Simulation summary

Crystal & Symmetry & System & experiment & Theory & Remark & Result \\
\hline
CdMgO$_2$ & Cm & Cl-for-O substitution, Wyckoff position 2a (0.31, 0, 0.46) & - & r2SCAN with HSE06 band edges & - & transition level above valence band (+1/0) 2.36 eV; transition level below conduction band (+1/0) 0.06 eV \\
molybdenum sulfide selenide (MoSeS) & P$\bar{3}$m1 & Re-for-Mo substitution, optimal growth conditions for forming the defect & - & r2SCAN+rVV10 with HSE06 band edges & - & formation energy with Fermi level in mid gap 0.76 eV \\
LaCu0.75Al0.25O3 & R-3c & random alloy & - & DFT (r2SCAN) & - & mean sizes of spin moments in atomic spheres (Cu) 0.78 μB \\
HfO2 & Pca21 & Al on Hf's site next to La on Hf's site & - & DFT (r2SCAN) & the host may rearrange around Al_Hf–La_Hf(+1); the host may rearrange around Al_Hf–La_Hf(0) & transition level above valence band (+1/0) -0.25 eV \\
KNaSmTaO5 & P4/nmm & F on O's site, site 8j at 0.02 0.02 0.67 & - & r2SCAN with HSE06 band edges & further charges may be stable & zero phonon line (hole capture at charge 0) 4.38 eV; relaxation energy (hole capture at charge 0) 1.37 eV; mean phonon energy (hole capture at charge 0) 70 meV; lower bound on the Huang Rhys factor (hole capture at charge 0) 19.6; classical barrier to nonradiative capture (hole capture at charge 0) 1.64 eV; emission peak if radiative (hole capture at charge 0) 3.00 eV \\
InSbSe & Cm & I-for-Se substitution, 2a site, fractional coordinates 0.89, 0, 0.22, growth limit where the defect forms most readily & - & r2SCAN+rVV10 with HSE06 band edges & further charges may be stable & formation energy with Fermi level at valence band top (charge +1) 0.19 eV; formation energy with Fermi level at valence band top (charge 0) 1.50 eV; formation energy with Fermi level at valence band top (charge -1) 2.72 eV \\
Y5Al & P4/mmm & (101) surface, ending in Y over YAl & - & DFT (r2SCAN) & - & work function 3.34 eV \\
β-silicon nitride & - & Mg-for-Si substitution & - & DD-RSH-CAM & further charges may be stable & emission width at 300 K (electron capture at charge -1) 0.74 eV \\
AlSiP & P3m1 & As-for-P substitution, 1b position, (x, y, z) = (1/3, 2/3, 0.09), growth chemical potentials giving the defect its lowest E$_{form}$ & - & r2SCAN with HSE06 band edges & - & formation energy with Fermi level in mid gap 0.19 eV \\
orthorhombic lanthanum yttrium oxide(0 1 0) surface & Pnma & outermost layer half a plane of LaO, subsurface O & - & DFT (r2SCAN) & - & outer atoms move out from slab middle (La) 0.04 Å; outer atoms move out from slab middle (O) -0.08 Å \\
Mg$_2$SeO$_3$F$_2$ & Pnma & S-for-F substitution & - & hybrid DFT (HSE06) & - & transition level above valence band (0/-1) 3.21 eV; transition level below conduction band (0/-1) 3.60 eV \\
V$_3$BaO$_8$(1 0 0) surface & P2$_1$/m & outermost layer 2 O, subsurface O, from the bulk band edges & - & hybrid DFT (HSE06) & - & electron affinity 5.24 eV \\
orthorhombic SnPd(1 0 0) surface & - & outermost layer Sn, subsurface Pd & - & DFT (r2SCAN) & - & tensile surface stress averaged over directions 2.0 N/m \\
SrBa$_4$O$_5$ & I4/m & La-for-Ba substitution & - & DD-RSH-CAM & - & transition level above valence band (+1/0) 4.80 eV; transition level below conduction band (+1/0) 0.00 eV \\
lithium indium tungstate (LiInW$_2$O$_8$) & C2/c & (1 1 0) slab, outermost layer O, subsurface O & - & DFT (r2SCAN) & - & filled surface states above valence top 0.27 eV; tensile surface stress averaged over directions 1.0 N/m \\
Bi$_2$IrO$_6$ & Pc, no. 7 & (11$\bar{1}$) facet, top layer 2 O, then Bi & - & DFT (r2SCAN) & - & work function 5.52 eV \\
KNiPO$_4$·H$_2$O(1 1 0) surface & Pmn2$_1$ & outermost layer H, subsurface O and O, from the bulk band edges & - & hybrid DFT (HSE06) & - & electron affinity 0.80 eV \\
Gd$_3$La$_5$O$_{12}$(0 0 1) surface & P1 & outermost layer LaO$_2$, subsurface O and 2 La, from the bulk band edges & - & DFT (r2SCAN) & - & electron affinity 0.21 eV \\
Zn2SnSe4 & I-4 & Sm on Zn's site, site 2a at 0 0 0 & - & r2SCAN+rVV10 with HSE06 band edges & 4f levels left out & transition level above valence band (+1/0) 1.63 eV; transition level below conduction band (+1/0) 0.14 eV; transition level above valence band (0/-1) 1.76 eV; transition level below conduction band (0/-1) 0.01 eV \\
GaCdON & Pca2$_1$ & C-for-N substitution, chemical potentials set by the host's decomposition products & - & r2SCAN with HSE06 band edges & further charges may be stable & formation energy with Fermi level at valence band top (charge 0) 3.75 eV; formation energy with Fermi level at valence band top (charge -1) 5.00 eV \\
type-I clathrate silicon(1 1 0) surface & - & outermost layer Si, subsurface Si and 2 Si, from the bulk band edges & Si (Fd-3m): ionisation energy 5.3 eV (single crystal, (110) face, clean reconstructed surface) & hybrid DFT (HSE06) & - & ionization potential 5.90 eV \\
molybdenum digermanide (MoGe$_2$) & Pnma & isolated Ga impurity & - & DFT (r2SCAN) & it replaces Ge & heat of solution at saturation 0.18 eV; change of volume 0.0 Å³ per solute atom \\
CdErCsTe$_3$ & Cmcm & antisite Cd on the Er sublattice & - & r2SCAN+rVV10 with HSE06 band edges & further charges may be stable; 4f levels left out & transition level above valence band (0/-1) 0.40 eV; transition level below conduction band (0/-1) 1.80 eV \\
FeZr$_5$Sb$_3$(10$\bar{1}$1) surface & P6$_3$/mcm & outermost layer Sb, subsurface Zr and, on the other side, outermost layer ZrFe, subsurface Zr & - & DFT (r2SCAN) & - & mean surface energy 1.51 J/m²; mean tensile surface stress averaged over directions 1.7 N/m \\